Formula; System; Theory; Remark; Result
threefold-coordinated Si atom bonded to two Si and one O, close to the SiO₂/Si(001) interface; 1.2 Å into the Si from interface 1, total charge 0, reaction: Si-F + H2O → Si-OH + HF; r²SCAN+rVV10 + transition-state theory with a kT/h prefactor; "one path at one site in one model; not checked against measurements"; "order of magnitude, log10(k/s⁻¹), of the forward rate with zero-point vibrational energy correction at 125 °C -4.5; order of magnitude, log10(k/s⁻¹), of the forward rate with zero-point vibrational energy correction at 400 °C 2.8; log10 of the backward rate constant in s⁻¹, including ZPE correction, at 125 °C 0.3; log10 of the backward rate constant in s⁻¹, including ZPE correction, at 400 °C 5.7"
non-defective Si-O bond near the SiO₂-on-Si₀.₅Ge₀.₅(001) interface (Si₀.₅Ge₀.₅ strained to Si); 0.8 Å into the amorphous SiO2 from interface 1, total charge 0, reaction: among the atoms of Si-O + H2O, a step that breaks O-H and forms Si-O, Si-O and O-H; HSE06 + transition-state theory with a kT/h prefactor; "one path at one site in one model; a more direct path may be much lower; not checked against measurements"; "order of magnitude, log10(k/s⁻¹), of the forward rate with zero-point vibrational energy correction at 125 °C -13.9; order of magnitude, log10(k/s⁻¹), of the forward rate with zero-point vibrational energy correction at 400 °C -2.7; log10 of the backward rate constant in s⁻¹, including ZPE correction, at 125 °C 2.9; log10 of the backward rate constant in s⁻¹, including ZPE correction, at 400 °C 7.2"
a Si dangling bond (backed by two Si and one Ge) near the interface of SiO2 on Si0.75Ge0.25(110) strained to Si; 0.8 Å into the Si0.75Ge0.25 from interface 2, total charge +1, reaction: Si-H + H in a bond of the channel → bare Si + H2; r²SCAN + transition-state theory with a kT/h prefactor; "one path at one site in one model; the reactants have a lower arrangement; the same calculation in HSE06 missed its lab check"; "order of magnitude, log10(k/s⁻¹), of the forward rate with zero-point vibrational energy correction at 125 °C 5.9; order of magnitude, log10(k/s⁻¹), of the forward rate with zero-point vibrational energy correction at 400 °C 9.0"
dangling bond on an N atom bonded to two Si, near Si₃N₄/polar-GaN interfaces; 2.7 Å into the amorphous Si3N4 from interface 1, the Ga face, (0001), of GaN against Si3N4, total charge 0, reaction: N-H + H′2 → N-H′ + HH′; r²SCAN + transition-state theory with a kT/h prefactor; "one path at one site in one model; only one step of a longer route, starting from an intermediate; not checked against measurements"; "order of magnitude, log10(k/s⁻¹), of the forward rate with zero-point vibrational energy correction at 125 °C -2.6; order of magnitude, log10(k/s⁻¹), of the forward rate with zero-point vibrational energy correction at 400 °C 4.0; log10 of the backward rate constant in s⁻¹, including ZPE correction, at 125 °C -2.6; log10 of the backward rate constant in s⁻¹, including ZPE correction, at 400 °C 4.0"
intact Si–O bond close to the SiO₂/polar-face 4H-SiC interface in model 3; 0.2 Å into the amorphous SiO2 from interface 1, the Si face, (0001), of 4H-SiC against SiO2, total charge 0, reaction: Si-O + H2 → Si-H + H-O; RPBE + transition-state theory with a kT/h prefactor; "one path at one site in one model; not checked against measurements"; "order of magnitude, log10(k/s⁻¹), of the forward rate with zero-point vibrational energy correction at 125 °C -12.0; order of magnitude, log10(k/s⁻¹), of the forward rate with zero-point vibrational energy correction at 400 °C -1.6; log10 of the backward rate constant in s⁻¹, including ZPE correction, at 125 °C -9.4; log10 of the backward rate constant in s⁻¹, including ZPE correction, at 400 °C -0.1"
As3≡Ga• dangling bond near the HfO₂/GaAs(110) interface; 1.0 Å into the GaAs from interface 1, the upper (110) face of GaAs against HfO2, total charge +1, reaction: Ga-H + H on an anion → bare Ga + H2; r²SCAN + transition-state theory with a kT/h prefactor; "one path at one site in one model; the reactants have a lower arrangement; not checked against measurements"; "order of magnitude, log10(k/s⁻¹), of the forward rate with zero-point vibrational energy correction at 125 °C 9.2; order of magnitude, log10(k/s⁻¹), of the forward rate with zero-point vibrational energy correction at 400 °C 10.9"
an O vacancy near the interface of Al2O3 on Ga-terminated GaSb(001); 0.2 Å into the amorphous Al2O3 from interface 1, the upper cation-terminated (001) face of GaSb against Al2O3, total charge +1, reaction: H in the O vacancy → the vacancy + H on a nearby anion; HSE06 + transition-state theory with a kT/h prefactor; "one path at one site in one model; not checked against measurements"; "order of magnitude, log10(k/s⁻¹), of the forward rate with zero-point vibrational energy correction at 125 °C -9.9; order of magnitude, log10(k/s⁻¹), of the forward rate with zero-point vibrational energy correction at 400 °C -0.4"